{"compound": "a-InGaZnO4 at a low density of 5.24 g/cm³", "system": "O atom (bonded to 1 In, 1 Ga and 1 Zn; 2.35 Å from the defect) at interstitial H (charge +1; as a hydroxyl; nearest metals Zn at 2.4 Å, In at 2.6 Å, In at 2.9 Å, In at 3.1 Å and Ga at 3.2 Å)", "method": "r²SCAN", "remark": "such values missed their lab check; a learned potential made the glass", "¹⁷O quadrupolar coupling constant C_Q [MHz]": 4.37, "quadrupolar asymmetry": 0.27}
{"compound": "wurtzite AlN", "system": "Zr at the Al position, charge +1, no free-carrier scattering, 1e20 defects/cm³, averaged over directions", "method": "PBEsol (partly with r2SCAN force constants) + T-matrix and Boltzmann transport", "remark": "the same calculation in r2SCAN missed its lab check on dopants that give free carriers", "lattice thermal conductivity κL at room temperature in the mass-only approximation for defect scattering [W m⁻¹ K⁻¹]": 148}
{"compound": "Ti on W's site in free-standing monolayer 2H-WS2", "method": "HSE06", "equilibrium charge state at midgap [e]": -1, "q_max (stable charge states) [e]": 0.00, "lowest thermodynamically stable charge state [e]": -2}
{"compound": "IrAl", "space_group": "Pm-3m, no. 221", "system": "free-standing 0.64 nm thick (110) film, 3 atomic layers, with 7.9 N atoms/nm² adsorbed in an ordered layer on the top face, 300 K, current along [001]", "method": "r²SCAN", "remark": "not checked against measurements; the adsorbed layer is unstable against desorbing as molecules", "G_ball/W [G₀/nm]": 7.76, "G_ballistic/A [×10¹⁵ S/m²]": 0.946, "specific ballistic conductance (G/A) divided by its bulk value": 2.93, "conductivity normalised by its bulk value at the same constant τ": 2.11, "ballistic conductance normalised by that of the bare film for the same transport direction": 0.885}
{"compound": "antiparallel bilayer of PtS2 on HfS2 midway between AbC AcB and AbC BaC stacking", "system": "sites lettered from the bottom, anions in capitals, strained to a common lattice", "method": "HSE06-D3(BJ) on r2SCAN+rVV10 geometries", "remark": "not checked against measurements; sensitive to the layer spacing, which this method didn't relax", "total energy relative to the AbC AcB stacking [meV per unit cell]": 27.81}
{"compound": "the reaction Ir(CH2CHCH2)* + O* → Ir(CH2CHCH)* + OH* on Ir(111)", "method": "r2SCAN+rVV10//rev-vdW-DF2", "remark": "the same calculation in rev-vdW-DF2 missed its lab check", "ΔE‡ from the separately adsorbed reactants [eV]": 1.46}
{"compound": "bare W(110) versus amorphous SiO2 with 4.1 OH per nm²", "system": "initial uptake of trichloro(cyclopentadienyl)hafnium with no inhibitor, precursor at 10 Pa", "method": "transition-state theory on rev-vdW-DF2//r2SCAN+rVV10 (no better than guessing on published processes)", "remark": "this method missed its lab check on sticking probabilities; first steps on ideal surfaces, not a film's selectivity; one patch of a glass that a learned potential made; the slab has a lower form; this approach missed its lab check on selectivity; uptake on SiO2 may be too low; uptake on W(110) may be too high", "log10 of the relative uptake rate on W(110) versus SiO2 at 150 °C": 2.3, "log10 of the relative uptake rate on W(110) versus SiO2 at 250 °C": 3.1, "log10 of the relative uptake rate on W(110) versus SiO2 at 350 °C": 3.6}
{"compound": "clean monoclinic HfO2(-111)", "system": "ordered monolayer of the alcohol C10H5F17O (R-OH → RO* + H*, R = 1H,1H,2H,2H-perfluorodecyl, H* on a surface anion), 2.29 molecules per nm², 1 per cell", "method": "rev-vdW-DF2", "remark": "this kind of calculation missed its lab check; such tilts were far too large", "tilt angle of the tails relative to the surface normal [degrees]": 54}
{"compound": "V_N near the Si2N2O/Si(001) interface", "system": "2.6 Å into the amorphous Si2N2O from interface 2, at a site bonded to 3 Si", "method": "r²SCAN", "remark": "one site in one model; shallow levels aren't counted; the defect moves or rebonds away from this site; a lower state of another sort isn't counted", "stable defect charge at EF − EV = 0, with EV that of Si [e]": 1, "stable charge q with the Fermi energy at the bottom of the Si conduction band [e]": 0.00}
{"compound": "wurtzite ZnO", "space_group": "P63mc, no. 186", "system": "vacancy on O's site, neutral, averaged over directions", "method": "PBEsol (partly with r2SCAN force constants) + T-matrix and Boltzmann transport", "remark": "the same calculation in r2SCAN missed its lab check; a lower structure may have been missed; this charge state may not be the stable one", "lattice thermal conductivity at room temperature for a defect concentration of 1 × 10¹⁷ cm⁻³ [W m⁻¹ K⁻¹]": 46.4, "phonon thermal conductivity at room temperature and a defect density of 1 × 10¹⁸ cm⁻³ [W m⁻¹ K⁻¹]": 46.1, "lattice thermal conductivity at room temperature for a defect concentration of 1 × 10¹⁹ cm⁻³ [W m⁻¹ K⁻¹]": 43.7, "lattice heat conductivity for 1 × 10²⁰ defects per cubic centimetre at room temperature [W m⁻¹ K⁻¹]": 32.4, "κL at room temperature with 1 × 10²¹ defects/cm³ [W m⁻¹ K⁻¹]": 14.9}
{"compound": "C substituting for Si at the B20 CoSi(001)/N-terminated TiN(111) coincidence interface", "system": "one solute atom per 1.15 nm², matched at 6:15 surface cells, rotated by 0°, TiN strained by 1.5% and -2.4%", "method": "PBEsol", "remark": "not checked against measurements; an idealized interface, with no sites tried inside the TiN; the interface was relaxed in a higher electronic state; the solute relaxes over 1 Å off that site", "E_seg,min (from a substitutional site in bulk CoSi, negative if bound) [eV]": -1.47}
{"compound": "W", "space_group": "Im-3m, no. 229", "system": "free-standing 0.22 nm thick (110) film, 1 atomic layer, 300 K, current along [1-1-1]", "method": "RPBE on rescaled r2SCAN geometries", "remark": "not checked against measurements", "ballistic conductance per width G/W at -0.2 eV relative to the Fermi level [G₀/nm]": 8.99, "ballistic conductance per width G/W at -0.1 eV relative to the Fermi level [G₀/nm]": 9.22, "ballistic conductance per width G/W at +0.1 eV relative to the Fermi level [G₀/nm]": 9.16, "ballistic conductance per width G/W at +0.2 eV relative to the Fermi level [G₀/nm]": 9.26}